[DFT-r2SCAN] CuNi3Se6 (space group R3): field gradient Vzz (Cu) = -0.29 ×10²¹ V/m², field gradient's asymmetry (Cu) = 0.00, quadrupole coupling size (Cu) = 1.52 MHz, highest NQR line (Cu) = 0.761 MHz